r2SCAN+D3(BJ) run on Zr₄P₂Se₃S in Pm, #6, uniaxial [100] strain of -0.75% finished: mean atomic volume = 21.8 Å³ per atom
HSE06 hybrid DFT run on Zr4WCr in P4/mmm finished: mean atomic volume = 20.6 Å³ per atom
r2SCAN meta-GGA run on GaAl2N3 in I-4m2, +2.4% uniaxial strain along [100] finished: mean atomic volume = 10.9 Å³ per atom
r2SCAN meta-GGA run on KSr₂Ca₃ in P4/mmm, #123 finished: mean atomic volume = 51.7 Å³ per atom